Formula	Space group	Case	Method	Result
fluorite-type PtAl2	Fm-3m	+2.4% uniaxial strain along [111], other dimensions held	rVV10+SOC	lowest q = 0 optical phonon frequency ν_opt (minus sign if imaginary) 209.2 cm^-1
RbKAuSb	#40	-	MACE-MPA-0 (machine-learned potential)	heat of formation -0.5 eV per atom